Compound	Symmetry	Theory	Result
Mn₂NiTe₆	P3̄1m	r2SCAN+rVV10	nearest neighbours (Ni–Te) 2.60 Å; nearest neighbours (Mn–Te) 2.71 Å
Ni2PtAu	Pmmm	r2SCAN	nearest neighbours (Ni–Ni) 2.56 Å; nearest neighbours (Ni–Pt) 2.60 Å; nearest neighbours (Ni–Au) 2.70 Å